Calculated properties

At the DFT (PBEsol) level, a Hf dopant on a Zn site (Hf_Zn) in IGZO (R3m, no. 160) (ordered model, charge +2) (remark: its small supercell probably lowers the symmetry) shows an on-site force constant of Hf (softest direction) of 28.9 eV/Å², an on-site force constant of Hf (intermediate direction) of 31.1 eV/Å² and an on-site force constant of Hf (stiffest direction) of 31.3 eV/Å².

According to B3LYP-D4/C-PCM with 12 explicit outer waters, the aqueous [TaOF₅]²⁻ ion (octahedral, singlet) has a mean bond length from Ta to F of 1.996 Å, a mean bond length from Ta to oxo of 1.794 Å, a number of hydrogen bonds donated to the outer waters of 0.00 and a number of hydrogen bonds accepted from the outer waters of 7.